Calculated properties

| Compound | Space group | System | Method | Calculated minimum direct G0W0 band gap without excitonic effects [eV] |
|---|---|---|---|---|
| MoO<sub>3</sub> (molybdenum trioxide) | R3c, No. 161 | gap: G0W0 | G₀W₀@r2SCAN | 4.18 |
| Ti<sub>2</sub>HfO<sub>6</sub> | I4<sub>1</sub>/amd, No. 141 | gap: G0W0 | G₀W₀@r2SCAN | 4.07 |